DFT results

[LAK + Boltzmann transport with a constant mean free path] LiRhIn2 [Fm-3m, #225], r2SCAN structure (remark: the same calculation in r2SCAN missed its lab check): low-field Hall coefficient R_0 at T = 295 K = 0.800 ×10⁻¹⁰ m³/C
[r2SCAN + spin-orbit coupling + Boltzmann transport with a constant mean free path] La3Pt2 [R-3], r2SCAN structure (remark: the same calculation in r2SCAN missed its lab check; the mean Hall coefficient's sign depends on the scattering that is assumed): weak-field ordinary Hall coefficient at 295 K with the magnetic field along the a axis = -8.48 ×10⁻¹⁰ m³/C, weak-field ordinary Hall constant at 295 K for a c-axis field (positive if hole-like) = 0.922 ×10⁻¹⁰ m³/C, direction-averaged ordinary low-field Hall coefficient R_H at 295 K (negative for electrons) = -5.34 ×10⁻¹⁰ m³/C
[LAK + Boltzmann transport with a constant relaxation time] CaZn2Ge2 [I4/mmm, #139], r2SCAN structure (remark: the same calculation in r2SCAN missed its lab check on Hall coefficients for a constant mean free path; a component's sign depends on the scattering that is assumed): weak-field ordinary Hall coefficient at 295 K with the magnetic field along the a axis = 6.10 ×10⁻¹⁰ m³/C, weak-field ordinary Hall constant at 295 K for a c-axis field (positive if hole-like) = 2.75 ×10⁻¹⁰ m³/C, direction-averaged ordinary low-field Hall coefficient R_H at 295 K (negative for electrons) = 4.99 ×10⁻¹⁰ m³/C
[HSE06 + Boltzmann transport with a constant mean free path] RhGe4 [P3121], r2SCAN structure (remark: the same calculation in r2SCAN missed its lab check; so anisotropic that a polycrystal's value can lie far from the mean): weak-field ordinary Hall coefficient at 295 K with the magnetic field along the a axis = 7.26 ×10⁻¹⁰ m³/C, weak-field ordinary Hall constant at 295 K for a c-axis field (positive if hole-like) = 23.9 ×10⁻¹⁰ m³/C, direction-averaged ordinary low-field Hall coefficient R_H at 295 K (negative for electrons) = 12.8 ×10⁻¹⁰ m³/C
[r2SCAN + spin-orbit coupling + Boltzmann transport with a constant relaxation time] SrCd2Ga2 [I4/mmm, #139], r2SCAN structure (remark: the same calculation in r2SCAN missed its lab check on Hall coefficients for a constant mean free path): weak-field ordinary Hall coefficient at 295 K with the magnetic field along the a axis = 1.09 ×10⁻¹⁰ m³/C, weak-field ordinary Hall constant at 295 K for a c-axis field (positive if hole-like) = -0.025 ×10⁻¹⁰ m³/C, direction-averaged ordinary low-field Hall coefficient R_H at 295 K (negative for electrons) = 0.722 ×10⁻¹⁰ m³/C
[r2SCAN + Boltzmann transport with a constant relaxation time] V3Zn2N [P4132], r2SCAN structure (remark: this method missed its lab check on Hall coefficients for a constant mean free path): low-field Hall coefficient R_0 at T = 295 K = -16.3 ×10⁻¹⁰ m³/C
[LAK + Boltzmann transport with a constant mean free path] anti-Th3P4-type La4Sb3, r2SCAN structure (remark: the same calculation in r2SCAN missed its lab check; without dispersion, so weakly bound layers or chains may lie too far apart; the mean Hall coefficient's sign depends on the scattering that is assumed): low-field Hall coefficient R_0 at T = 295 K = -2.23 ×10⁻¹⁰ m³/C
[r2SCAN + Boltzmann transport with a constant mean free path] Sc3P2 [Pnma, #62], r2SCAN structure, axes b < a < c (remark: this method missed its lab check; the mean Hall coefficient's sign depends on the scattering that is assumed; so anisotropic that a polycrystal's value can lie far from the mean): weak-field ordinary Hall coefficient at 295 K with the magnetic field along the a axis = -2.42 ×10⁻¹⁰ m³/C, weak-field ordinary Hall coefficient at 295 K with the magnetic field along the b axis = -5.58 ×10⁻¹⁰ m³/C, weak-field ordinary Hall constant at 295 K for a c-axis field (positive if hole-like) = -3.16 ×10⁻¹⁰ m³/C, direction-averaged ordinary low-field Hall coefficient R_H at 295 K (negative for electrons) = -3.72 ×10⁻¹⁰ m³/C
[PBEsol + Boltzmann transport with a constant relaxation time] W2NiP3 [C2/m, #12], r2SCAN structure, axes b < c < a (remark: the same calculation in r2SCAN missed its lab check on Hall coefficients for a constant mean free path): direction-averaged ordinary low-field Hall coefficient R_H at 295 K (negative for electrons) = 0.169 ×10⁻¹⁰ m³/C
[HSE06 + Boltzmann transport with a constant relaxation time] La4RuCd [F-43m, #216], r2SCAN structure (remark: the same calculation in r2SCAN missed its lab check on Hall coefficients for a constant mean free path): low-field Hall coefficient R_0 at T = 295 K = -12.5 ×10⁻¹⁰ m³/C
[LAK + Boltzmann transport with a constant relaxation time] ThSi2-type BaGe2 [I41/amd, #141], r2SCAN structure (remark: the same calculation in r2SCAN missed its lab check on Hall coefficients for a constant mean free path): weak-field ordinary Hall coefficient at 295 K with the magnetic field along the a axis = 8.57 ×10⁻¹⁰ m³/C, weak-field ordinary Hall constant at 295 K for a c-axis field (positive if hole-like) = 4.77 ×10⁻¹⁰ m³/C, direction-averaged ordinary low-field Hall coefficient R_H at 295 K (negative for electrons) = 7.30 ×10⁻¹⁰ m³/C
[r2SCAN + Boltzmann transport with a constant mean free path] Pd13Ga5 [C2/m, #12], r2SCAN structure, axes b < c < a (remark: this method missed its lab check): direction-averaged ordinary low-field Hall coefficient R_H at 295 K (negative for electrons) = -2.20 ×10⁻¹⁰ m³/C